DFT results

1. PbSc₃O (space group Pm3̄m): r²SCAN+rVV10 calculated E_gap 0.00 eV
2. Nb₃LaO₉ (space group P2₁/m): HSE06 calculated E_gap 4.98 eV; vs experiment: Nb3LaO9 (perovskite): band gap 3.22 eV
3. NiSn2 (space group Fm-3m): PBEsol calculated E_gap 0.00 eV
4. Hg₂SiS₄ (space group I4̄2m): HSE06 calculated E_gap 2.08 eV
5. Zr2S (space group Pnnm): r2SCAN calculated E_gap 0.00 eV
6. Rb2NaGaF6 (space group Fm-3m): HSE06 calculated E_gap 8.49 eV
7. Ti₂YN₃ (space group P3̄m1): r2SCAN calculated E_gap 0.00 eV
8. Li2HfP2 (space group P-3m1), start: HSE06: GW (G0W0 from HSE06) calculated E_gap 0.36 eV
9. BaMg3TiN4 (space group Cm): r²SCANh calculated E_gap 3.34 eV
10. InKTe₂ (space group I4/mcm): r²SCAN+rVV10 calculated E_gap 1.31 eV
11. Ti₂Zn₃O₇ (space group Cmc2₁): HSE06 calculated E_gap 4.34 eV
12. Sc₂Si₂O₇ (space group P2₁/c): HSE06 calculated E_gap 6.68 eV